Calculated properties

Formula; Case; Functional; Remark; Net Al growth per cycle (100 °C) [atoms/nm²]; Net Cu growth per cycle (100 °C) [atoms/nm²]
thermal ALD of CuAl2 on Al/Cu-terminated θ-CuAl2(101) from [CuI]3, then Al(CH3)3, then H2; doses: 10 Pa for 2 s then 100 Pa for 10 s then 100 Pa for 10 s, with 5 s purges; a mean-field microkinetic model on RPBE//rev-vdW-DF2 (worse than guessing on published processes); "this model missed its lab check; growth may be false or begin too cold, as the functionals may put it too far downhill; growth from the precursor alone may be false; saturation is unsure, as dense layers rebuild the surface; self-limited growth, off the film's composition"; 0.00; 4.2